First-principles data

CaRuFeP₂ in I-4m2, No. 119 by PBEsol+DMFT => largest local d moment surviving at long times in the paramagnet 0.165 μ_B, highest instantaneous on-site magnetic moment of the d electrons 1.681 μ_B
Nb4NiAs in P4/mcc, neutral As vacancy, 24-atom cell by PBEsol+DMFT => largest local d moment surviving at long times in the paramagnet 0.134 μ_B, highest instantaneous on-site magnetic moment of the d electrons 1.763 μ_B
VGa4 in Im-3m by PBEsol+DMFT => largest local d moment surviving at long times in the paramagnet 0.518 μ_B, highest instantaneous on-site magnetic moment of the d electrons 1.856 μ_B, quasiparticle mass enhancement factor m*/m_b 1.371
SrNbB4 in Cmmm by PBEsol+DMFT => largest local d moment surviving at long times in the paramagnet 0.061 μ_B, highest instantaneous on-site magnetic moment of the d electrons 1.670 μ_B, quasiparticle mass enhancement factor m*/m_b 1.027
CoNi₂Se₄ in C2/m, No. 12, (001) slab, film 5.3 angstroms in thickness by PBEsol+DMFT => largest local d moment surviving at long times in the paramagnet 0.161 μ_B, highest instantaneous on-site magnetic moment of the d electrons 1.432 μ_B, quasiparticle mass enhancement factor m*/m_b 1.297
WVS₃Se in P3m1, No. 156, neutral vanadium monovacancy (v_V) (next to 3 S and 3 Se), 36-atom simulation cell by PBEsol+DMFT => largest local d moment surviving at long times in the paramagnet 0.501 μ_B, highest instantaneous on-site magnetic moment of the d electrons 1.813 μ_B
Sc₂Co₆B in Fm-3m, No. 225, neutral Sc monovacancy (V_Sc), 36-atom simulation cell by PBEsol+DMFT => largest local d moment surviving at long times in the paramagnet 0.438 μ_B, highest instantaneous on-site magnetic moment of the d electrons 1.486 μ_B
ordered CrW₀.₅Mo₀.₅N₂ in P-6m2, No. 187, (11-20) slab, film 4.2 angstroms in thickness by PBEsol+DMFT => largest local d moment surviving at long times in the paramagnet 0.806 μ_B, highest instantaneous on-site magnetic moment of the d electrons 2.126 μ_B, quasiparticle mass enhancement factor m*/m_b 1.609
Mg4Ta3MnN8 in R-3m, neutral Mg-on-Ta antisite, 32-atom cell by PBEsol+DMFT => largest local d moment surviving at long times in the paramagnet 4.565 μ_B, highest instantaneous on-site magnetic moment of the d electrons 4.612 μ_B
TiCuAl₆ in Cmmm, No. 65, neutral Cu-on-Ti antisite defect (Cu_Ti), 32-atom simulation cell by PBEsol+DMFT => largest local d moment surviving at long times in the paramagnet 0.241 μ_B, highest instantaneous on-site magnetic moment of the d electrons 1.692 μ_B
FeCr₂S₄ in C2/m, No. 12, (010) slab, film 7.8 angstroms in thickness by PBEsol+DMFT => largest local d moment surviving at long times in the paramagnet 1.561 μ_B, highest instantaneous on-site magnetic moment of the d electrons 2.423 μ_B, quasiparticle mass enhancement factor m*/m_b 2.583
PdSe in P4₂/mmc, No. 131, As substitutional on Se (As_Se), 12.5% As doping by PBEsol+DMFT => largest local d moment surviving at long times in the paramagnet 0.024 μ_B, highest instantaneous on-site magnetic moment of the d electrons 0.814 μ_B